orthorhombic SrP$_{6}$N$_{12}$H$_{4}$ in Fmm2 was studied in GLLB-SC, where its calculated E$_{g}$ (GLLB-SC) equals 7.58 eV.